Simulation summary

Crystal & Space group & Functional & Remark & Mixing enthalpy with respect to C2/m BaSiS$_3$ and C2/m BaSnS$_3$ [meV atom⁻¹] \\
\hline
SnBa$_2$SiS$_6$ & C2 & HSE & doubtful: the cell and its end members may not have kept one structure & 18.72 \\